First-principles data

Li4Fe3CoO8 in C2/m; LDA+U; density of states within about 0.4 eV of the Fermi level 0.163 states/eV per atom; spin polarisation near the Fermi level 22.62 %; largest spin moment on one atom 4.229 μB